First-principles data

transition-state theory on HSE06-D3(BJ)//r2SCAN+rVV10 predicts that the reaction O-H* + HfCp(NMe2)3 → O-Hf(C5H5)(NMe2)2* + HNMe2 (HfCp(NMe2)3 = (cyclopentadienyl)tris(dimethylamido)hafnium) at a full inhibitor layer of bis(dimethylamino)dimethylsilane (bound by SiMe2(NMe2)2 + H* → SiC4H12N* + C2H7N; 1.7 per nm²), less one molecule per cell, on amorphous HfO₂ film surface with an areal OH density of 6.7/nm² (10 Pa gas pressure, 1.19 nm² cell) (remark: not checked against measurements; from a constrained structure, not a true saddle; one patch of a glass that a learned potential made; with estimated vibrations) has a log10 of the net rate per site in s⁻¹ at 150 °C, ignoring competing reactions of 1.4, a log10 of the net rate per site in s⁻¹ at 250 °C, ignoring competing reactions of 2.5 and a log10 of the net rate per site in s⁻¹ at 350 °C, ignoring competing reactions of 1.3.
transition-state theory on optB88-vdW//r2SCAN+rVV10 gives the reaction Mo(CO)6 → Mo(CO)5* + CO at a full inhibitor layer of (dimethylamino)trimethylsilane (bound by SiMe3(NMe2) + H* → SiC3H9* + C2H7N; 2.8 per nm²) on amorphous SiO₂ film surface with an areal OH density of 4.1/nm² (10 Pa gas pressure, 1.45 nm² cell) (remark: not checked against measurements; one patch of a glass that a learned potential made; the slab has a lower form; with estimated vibrations) a log10 of the net rate per site in s⁻¹ at 150 °C, ignoring competing reactions of -17.6, a log10 of the net rate per site in s⁻¹ at 250 °C, ignoring competing reactions of -14.3 and a log10 of the net rate per site in s⁻¹ at 350 °C, ignoring competing reactions of -12.1.